compound, space group, case, method, result
GaAl2B2N5, Imm2, "(010) surface, 14.3 Å film", mTASK, ionization potential 3.54 eV
CoCu6, R-3m, -, DFT-PBEsol, bulk modulus 177 GPa